DFT results

crystal, space group, case, functional, remark, result
intermetallic Sc2HfGa, No. 123, -, PBEsol, -, atomic volume 20.3 Å3/atom
Cd4HgSeTe4, I-4, "+2.4% uniaxial strain along [110], other dimensions held", r2SCAN0+SOC, -, theoretical minimum direct band gap 1.680 eV; energy relative to the unstrained structure 3.866 meV per atom; uniaxial stress (tension positive) 1.531 GPa
SnGe3 (tin germanide), No. 160, under biaxial strain of +1% in the (0001) plane, optB88-vdW, -, atomic volume 28.1 Å3/atom
Ir2Rh2Cu, Cm, at 20 GPa, HISS, -, atomic volume 12.5 Å3/atom
Ga2PAs, No. 156, -, SevenNet-0 (machine-learned potential), -, atomic volume 22.2 Å3/atom
Si2SnGe, Cc, +2% uniaxial strain along [001], LDA, -, atomic volume 23.2 Å3/atom
Li2V2SeS5, P1, -, HSE06, -, atomic volume 23.4 Å3/atom
Na2GeBr4, No. 65, -, MACE-MPA-0 (machine-learned potential), -, heat of formation -1.31 eV/atom
Fe2Sb2O7, C2/m, on the lattice of Fe2As2O7, rev-vdW-DF2, -, magnetization M 0.75 μB/atom
Na2Ga2O2SSe, No. 6, under biaxial strain of -1% in the (001) plane, PBEsol, -, energy relative to the unstrained structure 1.096 meV per atom; direction-averaged in-plane stress σ_ip (positive for tension) -0.923 GPa
Sc6As3TeSe2, No. 12, -, mBEEF, -, electronic DOS in a window of about ±0.4 eV centered on the Fermi energy 0.442 states/eV per atom
LiCaTeI, No. 160, -, PBEsol, without LO-TO splitting, highest phonon wavenumber at q = 0 (without LO–TO splitting) 319 cm^-1